{"compound": "Al4 In1 P5(100)", "space_group": "I-4", "system": "d_slab = 8.8 Å", "method": "r2SCAN", "electron affinity [eV]": 5.0}
{"compound": "Ga3 N1 P2(010)", "space_group": "Imm2", "system": "d_slab = 5.5 Å", "method": "HSEsol", "electron affinity [eV]": 4.8}
{"compound": "EuCdPb", "space_group": "P63mc", "system": "(11-20) surface, 5.0 Å film", "method": "HSE06", "remark": "doubtful", "electron affinity [eV]": 3.3}
{"compound": "ZrSn2Se6", "space_group": "R-3", "system": "sheet, 2 layers", "method": "LDA", "electron affinity [eV]": 6.1}
{"compound": "C3 Mg2(100)", "space_group": "C2/m", "system": "d_slab = 14.0 Å", "method": "N12-SX", "electron affinity [eV]": 2.6}
{"compound": "Cd1 Sn4 Te5(110)", "space_group": "I4", "system": "d_slab = 7.0 Å", "method": "TASK", "electron affinity [eV]": 3.3}
{"compound": "Ac1 Br1 F1 I1", "system": "Cl substitutional on F in a sheet, sublattice concentration 1/9", "method": "r2SCAN", "electron affinity [eV]": 2.9}
{"compound": "RuSbAs", "space_group": "P21/c", "system": "(010) surface, 6.4 Å film", "method": "HSE06", "electron affinity [eV]": 4.6}
{"compound": "Ga1 In5 S3 Se3", "space_group": "Cm", "system": "sheet, 2-layer-thick film", "method": "optPBE-vdW", "electron affinity [eV]": 4.8}
{"compound": "Bi2 O2 Sr2 Te3(010)", "space_group": "C2/m", "system": "d_slab = 8.5 Å", "method": "HISS+SOC", "electron affinity [eV]": 3.3}
{"compound": "HfS2Br2", "space_group": "C2/m", "system": "sheet, 1 layer", "method": "LDA", "electron affinity [eV]": 4.6}
{"compound": "Co1 P1 Te1(100)", "space_group": "Pmn21", "system": "d_slab = 7.2 Å", "method": "HSE06", "remark": "doubtful", "electron affinity [eV]": 4.6}